{"compound": "NbAl3", "space_group": "I4/mmm", "system": "D022 structure, in compression along [100], other stresses relaxed", "method": "DFT (r2SCAN)", "remark": "not checked against measurements; in r2SCAN an instability sets in before the peak", "compressive σ_ideal (Cauchy stress, first peak) [GPa]": 24.0, "compressive engineering strain at peak stress [%]": 12, "theoretical strength as a fraction of the modulus of elasticity E": 0.107}
{"compound": "ZrN", "space_group": "Fm-3m, No. 225", "system": "under [111] uniaxial compressive stress", "method": "DFT (PBEsol)", "remark": "not checked against measurements", "compressive σ_ideal (Cauchy stress, first peak) [GPa]": 53.9, "compressive engineering strain at peak stress [%]": 20}